{"formula": "trigonal VW2S4Cl2", "sg": "P-3m1, No. 164", "xc": "r²SCAN+rVV10", "average volume per atom [Å³/atom]": 18.7}
{"formula": "monoclinic RbAg3Te2", "sg": "C2/m, No. 12", "xc": "r2SCAN", "theoretical electronic band gap [eV]": 0.64}
{"formula": "cubic Fe2Sb2O7", "sg": "Fd-3m, No. 227", "xc": "r²SCAN+U", "magnetic moment per atom [μB/atom]": 0.00}
{"formula": "ScAgSn", "sg": "Ima2", "xc": "PBE", "magnetic moment per atom [μB/atom]": 0.00}
{"formula": "rhombohedral TaNbCN", "sg": "R3m, No. 160", "xc": "r2SCAN", "magnetic moment per atom [μB/atom]": 0.00}
{"formula": "monoclinic CsCd3AlTe5", "sg": "Cm, No. 8", "xc": "HSE06", "theoretical lowest direct bandgap [eV]": 1.46}
{"formula": "rhombohedral ZnSi4P4Br2", "sg": "R-3m, No. 166", "xc": "r²SCAN+rVV10", "crystal density [g/cc]": 3.21, "decomposition energy ΔEd (compound minus competing phases) [meV/atom]": 39, "cohesive energy [eV/atom]": 3.84}
{"formula": "orthorhombic BeTiN2", "sg": "Pnma, No. 62", "xc": "r²SCANh", "magnetic moment per atom [μB/atom]": 0.00}
{"formula": "hexagonal aluminum orthoborate", "sg": "P6322, No. 182", "xc": "r2SCAN", "E_form [eV/atom]": -2.86}
{"formula": "monoclinic Tl4OBr2", "sg": "C2/m, No. 12", "xc": "r²SCAN+rVV10", "average volume per atom [Å³/atom]": 28.2}
{"formula": "triclinic Rb2Li2SiO4", "sg": "P-1, No. 2", "xc": "an optimally tuned hybrid (PBE-based)", "tuned amount of Fock exchange in the short range [%]": 32.9, "WF spread Ω for the orbital used to tune the hybrid [Å²]": 1.23}
{"formula": "tetragonal K5Te3", "sg": "I4/mcm, No. 140", "xc": "PBE", "maximum magnetic moment on an individual atom [Bohr magnetons]": 0.31, "saturation magnetization [T]": 0.03, "energy gain of the FM state over the most stable alternative spin configuration [meV per magnetic atom]": 0.0}
{"formula": "tetragonal CsFeSbAs", "sg": "I4/mmm, No. 139", "xc": "r²SCAN+rVV10", "E_form [eV/atom]": -0.33}
{"formula": "Na5Fe4O8", "sg": "P-4", "xc": "r2SCAN", "crystal density [g/cc]": 3.44, "decomposition energy ΔEd (compound minus competing phases) [meV/atom]": 111, "cohesive energy [eV/atom]": 4.36, "N(EF) [per eV per atom]": 0.59}
{"formula": "orthorhombic V2B", "sg": "Cmcm, No. 63", "xc": "r2SCAN", "theoretical electronic band gap [eV]": 0.00}
{"formula": "La2CrN4", "sg": "P21/m", "xc": "r²SCAN+rVV10", "average volume per atom [Å³/atom]": 15.2}